MgCd2Te3 (magnesium cadmium telluride) (space group No. 156) by DFT-PBE => m_e* 0.10 m_e
monoclinic ZrO2 (space group P21/c), at 12 GPa by DFT-PBE (remark: doubtful) => m_e* 1.76 m_e
zinc-blende GaSb (space group F-43m), at 4 GPa by WC (remark: doubtful) => m_e* 0.02 m_e; vs expt.: GaSb (F-43m) at ambient pressure: electron mass = 0.04 m_e (298 K)
In2AlAs3 (indium aluminum arsenide) (space group No. 119) by DFT-PBEsol (remark: doubtful: the gap is so narrow that the bands may be inverted) => m_e* 0.02 m_e
AlBPSb (space group No. 156), at 3 GPa by PBEsol+D3(BJ) => m_e* 0.26 m_e
zinc-blende GaAs (space group F-43m) by DFT-PBEsol => m_e* 0.03 m_e; vs expt.: electron mass = 0.068 m_e (zincblende)
marcasite-type RuP2 (space group Pnnm) by WC => m_e* 0.66 m_e
ordered Sc0.5Al0.5N (space group No. 12) by BLYP => m_e* 0.63 m_e
Ca3Ga3SnGe2H3 (space group R3) by DFT-PBE => m_e* 0.20 m_e
AgNCO (space group No. 160), keeping the NaNCO lattice by DFT-r2SCAN => m_e* 0.63 m_e
zinc-blende InP (space group No. 216), +1.5% (001) biaxial strain, out-of-plane dimension fixed by DFT (LDA) (remark: doubtful: the gap is so narrow that the bands may be inverted) => m_e* 0.02 m_e; vs expt.: unstrained InP (F-43m): electron mass = 0.077 m_e (conductivity)
wurtzite ZnO (space group No. 186), +0.8% equibiaxial strain in (0001) by DFT-PBE => m_e* 0.15 m_e; vs expt.: unstrained ZnO (wurtzite, P63mc): electron mass = 0.24 m_e
YAlN2 (yttrium aluminum nitride) (space group No. 156), -1% equibiaxial strain in (0001) by DFT-PBEsol => m_e* 0.26 m_e
K4Cl3F (space group No. 221) by DFT-PBEsol => m_e* 0.47 m_e
K2Te (potassium telluride) (space group No. 225), +2% [001] uniaxial strain, lateral dimensions fixed by DFT-r2SCAN => m_e* 0.32 m_e
ordered Mg0.5Zn0.5Se (space group No. 156), +1% equibiaxial strain in (0001) by MS2 => m_e* 0.16 m_e
β-SrCN2 (space group No. 166), -1.6% equibiaxial strain in (0001) by mBJ => m_e* 0.83 m_e
YInN2 (yttrium indium nitride) (space group No. 166) by DFT-PBEsol => m_e* 0.34 m_e
AlIn3N4 (space group P-43m) by MS2 => m_e* 0.07 m_e
zinc-blende ZnSe, ε_[001] = +1%, uniaxial by DFT-PBEsol => m_e* 0.09 m_e; vs expt.: unstrained ZnSe (F-43m): electron mass = 0.16 m_e (zone-centre band edge, estimated for 0 K)
ordered In0.5Al0.5N (space group No. 160), +1.6% (0001) biaxial strain, out-of-plane dimension fixed by DFT-PBE => m_e* 0.12 m_e
layered CoLiO2 (space group No. 166) by WC => m_e* 1.51 m_e
cubic AlAs, ε_[001] = -0.5%, uniaxial by DFT (LDA) (remark: doubtful: the result may have an error that comes from the set-up or the analysis) => m_e* 0.33 m_e; vs expt.: unstrained AlAs (zincblende, F-43m): electron mass = 0.35 m_e (X minimum)
hexagonal diamond Si (space group P63/mmc), at 4 GPa by DFT-PBEsol (remark: doubtful: the gap is so narrow that the bands may be inverted) => m_e* 0.26 m_e; vs expt.: Si (phase not stated) at ambient pressure: electron mass = 0.19 m_e (smallest effective mass)